Calculated properties

Q: What does r2SCAN meta-GGA give for Ca2AlO3I (space group P4/nmm, #129)?
A: The mass per unit volume is 4.12 g/cm³, the decomposition energy ΔEd (compound minus competing phases) is 41 meV/atom and the cohesion energy is 5.46 eV/atom.

Task: estimate the r2SCAN meta-GGA result for TiNiOs (space group P63/mmc).
Answer: mass per unit volume 12.49 g/cm³, decomposition energy ΔEd (compound minus competing phases) 107 meV/atom, cohesion energy 6.28 eV/atom and density of states at the Fermi level 0.57 per eV per atom

Task: estimate the r2SCAN meta-GGA result for La3Lu2Ga3O12 (space group Ia-3d).
Answer: mass per unit volume 6.99 g/cm³, decomposition energy ΔEd (compound minus competing phases) -25 meV/atom and cohesion energy 6.37 eV/atom

Task: estimate the r2SCAN meta-GGA result for La4ThN5 (space group I4/m, #87) (no spin).
Answer: mass per unit volume 7.77 g/cm³, cohesion energy 6.18 eV/atom and density of states at the Fermi level 0.197 per eV per atom